Computed values

Task: estimate the binary-encounter-Bethe (BEB) theory on G0W0 levels//ωB97X-D3(BJ) result for gaseous Al(iBu)3 (name: triisobutylaluminium (TIBA)) (remark: not checked against measurements).
Answer: total electron ionization cross section at 70 eV 39.6 Å², total electron ionization cross section at 100 eV 38.1 Å², total electron ionization cross section at 200 eV 29.5 Å², total electron ionization cross section at 500 eV 17.0 Å² and total electron ionization cross section at 1000 eV 10.2 Å²

Task: estimate the GGA-PBEsol result for the band of the free N-H stretch of hydrogen-bonded NH2 bonded to Si (one mode per cell) at the reacting site after the step N-HfCl2(NH2)* + NH3 → N-HfCl(NH2)2* + HCl (earlier: HfCl4 binds at N-H and loses Cl as HCl, then NH3 replaces the grafted group's Cl with NH2, releasing HCl) on β-Si$_3$N$_4$(0001) with surface densities of 6.0 nm⁻² for NH$_2$ and 6.0 nm⁻² for NH (simulation cell of 1.5 nm²) (remark: the product may have lower forms).
Answer: average length of the bonds undergoing the stretching vibration 1.022 Å

Q: What does r2SCAN+rVV10//rev-vdW-DF2 give for atomic P adsorbed on Al/Cu-terminated θ-CuAl2(101) (remark: the same calculation in rev-vdW-DF2 missed its lab check)?
A: The reaction energy of formation from gaseous PH$_3$ and gaseous H$_2$ is -0.78 eV.

Q: What does r2SCAN on HSE06 geometries give for the (Ge$_{\mathrm{Y}}$–N$_{\mathrm{O}}$) defect complex in cubic yttrium(III) oxide (charge -1, spin 1/2, on the Y site with 6 O at a mean 2.28 Å, about C1 symmetry, nucleus: Y with 5 O at 2.24 to 2.35 Å and 1 N at 2.30 Å, 3.64 Å from the atom with the most spin) (remark: this charge is never the stable one)?
A: The Voronoi spin population of the atom is 0.018 electrons.

Q: What does r2SCAN-D4/SMD//B3LYP-D4 give for the solution-phase oxidation by HO$_2$⁻ of the Si–Si linkage in SiH$_2$(SiH$_3$)–SiH$_3$ (a cluster mimicking silicon, with water as solvent) (2 additional explicit water molecules, 1 M etchant, stepwise oxidation) (remark: this method missed its lab check; the change with temperature is unreliable)?
A: The log10(k$_{Eyring}$/s⁻¹) per bond at 80 °C with 1 mol/L etchant is 6.7.

Task: estimate the HSE06 ΔSCF on r2SCAN geometries result for an O atom (neighbours In at 2.05 Å (which has 5 O), In at 2.08 Å (5 O), In at 2.09 Å (5 O)) in a-InZnO (In:Zn = 5:1) (sample 4, generated by quenching, no defect introduced) (remark: not checked against measurements; a learned potential made the glass).
Answer: core-electron binding energy shift ΔCEBE of O 1s from the O mean in the defect-free film 0.26 eV

Q: What does harmonic transition-state theory on RPBE//rev-vdW-DF2 give for the reaction Al(CH3CH(CH2)CH3)2(MeCp)* → Al(CH3CH(CH2)CH3)2* + (MeCp)* on Al-terminated D023-ZrAl3(110)?
A: The log10(k$_{rev}$/s⁻¹) at 300 °C, per site at unit coverages is 3.5 and the log10 of the fraction of gas-phase collisions with the surface that lead to reaction at 300 °C is -11.4.

Task: estimate the r²SCAN result for Be on V's site in V2N [P-31m] (remark: not checked against measurements).
Answer: solution energy of Be relative to bulk Be and bulk V 1.90 eV